Compound & System & Functional & Remark & Result \\
\hline
α-cristobalite SiO2(101) with a single-silanol surface concentration of 4.9 × 10¹⁴ cm⁻² & reaction O-H* + AlMe2Cl → O-AlMe2* + HCl (first ligand exchange), computational cell spanning 1.63 nm^2 & HSE06-D3(BJ)//r²SCAN+rVV10 & not checked against measurements & E(pre-reaction complex) − E(surface) − E(gas-phase reactant) -1.47 eV; reaction energy from separated reactants to separated products -0.74 eV; energy of the adsorbed products relative to the separated reactants, prior to desorption -1.19 eV; energy cost of releasing the product molecule from the surface into the gas phase 0.45 eV \\
bare Si(100) surface, p(2×2) buckled-dimer reconstruction & reaction Sn(NMe2)4 → Sn(NMe2)3* + NMe2* (dissociative adsorption), computational cell spanning 1.18 nm^2 & rev-vdW-DF2//r²SCAN+rVV10 & not checked against measurements & E(pre-reaction complex) − E(surface) − E(gas-phase reactant) -1.69 eV; ΔE_rxn (separated reactants → product) -4.92 eV; E_product − E_separated reactants at the lowest-energy site found -5.29 eV \\
Si0.5Ge0.5(100) with each Si–Ge dimer capped by OH at Si and H at Ge, alternating sides along the row & etch step (*Ge)(*GeH)(*Si)Si(OH) + HCl(g) → (*Ge)(*Si)SiCl(OH) + *GeH2 (HCl breaking the Si-Ge dimer bond), silicon atom with starting bonds of 1.66 Å to oxygen, 2.36 Å to silicon and 2.40 and 2.46 Å to germanium, losing the 2.46 Å bond, 1.22 nm² simulation cell & r²SCAN+rVV10 & not checked against measurements; one random arrangement of the alloy & E_ads = E(surface + reactant) − E(surface) − E(reactant) -0.47 eV; reaction energy ΔE_r (product relative to isolated reactants) -1.11 eV \\
clean (110) surface of AlAs & reaction SbH3(g) → SbH2* + H* (dissociative adsorption; SbH2 goes to the Al atom and H to the As atom) at two bonded surface atoms (bare Al and bare As), computational cell spanning 1.36 nm^2 & r²SCAN+rVV10 & not checked against measurements & E(pre-reaction complex) − E(surface) − E(gas-phase reactant) -0.78 eV; ΔE_rxn (separated reactants → product) -0.37 eV; E_product − E_separated reactants at the lowest-energy site found -1.14 eV \\